Compound, System, Functional, Remark, Si 2p CLS vs. the same atom with the defect absent [eV]
Si(111)–SiO2 interface, Si atom (bonded to 3 O at 1.63 to 1.64 Å and 1 Si at 2.38 Å; 1.4 Å from the defect's centre; 2.4 Å into the amorphous SiO2 from the interface) at an O vacancy (charge 0; 2.2 Å into the amorphous SiO2 from the interface) in a stack, HSE06 ΔSCF, atoms' shifts narrowly missed their lab check; one small model of the interface; the frozen core made Si's shifts 12% too large in test molecules, -0.72